Cu2In2S6Si in Cc
functional: r²SCAN
average electron effective mass: 0.24 mₑ